Simulation summary

In6NP2As3 (No. 156) / PBEsol / cell volume per atom 25.0 Å^3/atom
KLiPdBr4 (No. 47) / LDA (remark: without LO-TO splitting) / top zone-centre optical mode 274 cm-1
Ga3PAs2 (No. 9) / LDA / harmonic average of the effective mass of holes over crystal directions 0.121 m0
CsCl-type ZrCu, -1.5% biaxial strain in the (001) plane / r2SCAN / calculated bandgap 0.00 eV
Sr2ZrTiO6 (No. 87) / PBE / cell volume per atom 13.2 Å^3/atom
Sc3AlN4 (R-3m) / r2SCAN / VRH shear modulus G 159.0 GPa / VRH Young's modulus 385.8 GPa / elastic tensor component C11 450.1 GPa / elastic tensor component C12 125.8 GPa / elastic tensor component C13 93.15 GPa
LaRhGe3 (No. 107) / r2SCAN / cell volume per atom 19.8 Å^3/atom
LiCrF3 (No. 198) / PBEsol / magnetic moment 0.80 μB/atom
CdSnO2 (P4mm) / r2SCAN+D3(BJ) (remark: without LO-TO splitting) / top zone-centre optical mode 502 cm-1
SrCd2Sb2 (P-3m1) / PET-OMat-S (machine-learned potential) / enthalpy of formation -0.50 eV per atom
WTa2N3 (No. 187) / PET-OMat-S (machine-learned potential) / VRH shear modulus G 195.2 GPa / VRH Young's modulus 492.3 GPa / elastic tensor component C11 625.7 GPa / elastic tensor component C12 202.9 GPa / elastic tensor component C13 188.8 GPa / elastic tensor component C33 683.2 GPa
In2TeSe (No. 8) / PET-OMat-S+D3(BJ) (machine-learned potential) / cell volume per atom 32.3 Å^3/atom
PdAu4Cu3Sn4 (C2/m) / PET-OMAD-S (machine-learned potential) / incompressibility 108 GPa
VS2 (vanadium disulfide), 2D form, +2.4% biaxial strain in its plane / r2SCAN (remark: doubtful) / DOS within ~0.2 eV of E_F 0.314 states/eV per atom / largest local spin magnetic moment μ_spin 1.032 μ_B
AuHg3 (No. 194) / LDA / calculated bandgap 0.00 eV
Li2FeO3 (No. 12), +2% biaxial strain in the (001) plane, other dimensions held / PBEsol / mean distance to the closest neighbouring atom 1.936 angstrom / shortest Li nearest-neighbour distance 1.991 angstrom / longest Li bond length in the first coordination shell 2.185 angstrom